Calculated properties

Compound; Space group; Method; Result
Sc3Zr2Sb3; #193; r²SCAN; "reflectance (450 nm) 39 %; reflectance (550 nm) 42 %; reflectance (633 nm) 42 %; reflectance (650 nm) 41 %"
Y2Cu3AlGe4; P-4m2; r²SCAN; mean interband ε2 from 800 to 2500 nm 32
Ca4PdPt; #123; r²SCAN; "states at the Fermi level per eV per atom of its element (Ca 3d) 0.21; states at the Fermi level per eV per atom of its element (Pd 4d) 0.033; states at the Fermi level per eV per atom of its element (Pt 5d) 0.039"
RbLiUSe3; #63; r²SCAN+rVV10; "mean Bader basin volume (Rb) 28.3 Å³; mean Bader basin volume (Li) 3.5 Å³; mean Bader basin volume (U) 21.0 Å³; mean Bader basin volume (Se) 38.8 Å³"